Formula  Case  Functional  Remark  Result
non-crystalline In–Ga–Zn oxide with [In]:[Ga]:[Zn] = 1:3:2  O atom (of those within 4 Å) whose 1s level changes most at an O vacancy (charge 0)  r²SCAN with half a core hole  such values missed their lab check; a learned potential made the glass; some sites include a lasting rearrangement of the glass  4-site average of the K-shell photoabsorption threshold Eth of O in a coordination environment of 1 In, 2 Ga and 1 Zn (0.25 Mb crossing, 1 eV smearing, calibrated to the experimental ZnO peak position) 531.99 eV; 3-site average of the K-shell photoabsorption threshold Eth of O in a coordination environment of 1 In, 1 Ga and 1 Zn (0.25 Mb crossing, 1 eV smearing, calibrated to the experimental ZnO peak position) 531.97 eV; centroid of the O K-edge X-ray absorption spectrum between 528 and 548 eV, broadened by 1 eV, aligned to the experimental peak of ZnO and averaged over 32 sites 539.00 eV; min E_centroid across 32 sites for O K-edge XAS (528–548 eV, 1 eV broadening, calibrated on the measured ZnO peak) 538.56 eV; center of gravity of the O K-edge absorption spectrum between 528 and 548 eV (broadened by 1 eV, calibrated against the measured peak of ZnO, highest of 32 sites) 539.47 eV
amorphous Ga-Zn oxide (Ga:Zn = 1:1)  O atom (neighbours Ga at 1.80 Å (which has 4 O), Ga at 1.87 Å (5 O), Ga at 1.88 Å (5 O)), defect-free, quenched sample 2, 1 eV broadening, energy scale calibrated to ZnO's measured peak  r²SCAN with half a core hole  such values missed their lab check; a learned potential made the glass  O K-edge XANES onset energy at σ = 0.25 Mb 533.10 eV; normalized first moment of the O K-edge XAS spectrum over 528–548 eV 539.96 eV; position of the 1st of 3 absorption peaks at the O K edge 534.9 eV; O K-edge XAS peak position (peak 2 of 3) 539.4 eV; O K-edge XAS peak energy E_peak (3rd of 3) 542.2 eV